DFT (PBEsol) gives a nanosheet of tin(II) sulfide (at the lattice parameters of SnSe) an electron affinity χ of 3.53 eV.
DFT (PBE) gives a nanosheet of tin(II) chloride an electron affinity χ of 4.39 eV.
DFT (r2SCAN) predicts that a nanosheet of lead monoxide (uniaxial strain of +6% in the sheet plane, transverse to the shortest primitive vector, no Poisson relaxation) has an electron affinity χ of 2.05 eV.
DFT (PBE) gives a sheet of Bi2P2SeS3Te2 (remark: doubtful) an electron affinity χ of 5.03 eV.
LAK predicts that a nanosheet of HgPSeS2 has an electron affinity χ of 3.96 eV.
hybrid DFT (HSE06) gives a nanosheet of ZnMgAsCl (biaxial strain ε_∥ = +0.5%) (remark: doubtful) an electron affinity χ of 3.62 eV.
HSE06@PBE gives a nanosheet of ordered HfS1.5Se0.5 (uniaxial ΔL/L_0 = +0.75% along the in-plane direction orthogonal to a shortest lattice vector) an electron affinity χ of 4.71 eV.
HSE06@PBE gives a nanosheet of MoSSe (remark: doubtful) an electron affinity χ of 3.90 eV.
DFT (PBEsol) gives a nanosheet of SnPbI4 an electron affinity χ of 4.07 eV.
HSEsol predicts that a nanosheet of ZrHfSeS3O2 (biaxial strain ε_∥ = +2%) (remark: doubtful) has an electron affinity χ of 3.64 eV.
DFT (PBE) predicts that a nanosheet of ordered W0.5Mo0.5SSe has an electron affinity χ of 3.91 eV.
DFT (PBEsol) predicts that a nanosheet of antimony tritelluride has an electron affinity χ of 4.30 eV.